Simulation summary

compound, case, method, remark, adsorption energy (negative if bound) [eV]
OH adsorbed on amorphous Al2O3 with 7.2 OH per nm², "coverage 0.90 per nm², intact", RPBE-D3//r2SCAN+rVV10, "not checked against measurements; one small patch, and a learned potential made the glass; the surface is metastable, as it has a lower form; at best metastable, as a reacted form is lower in r2SCAN+rVV10", -1.09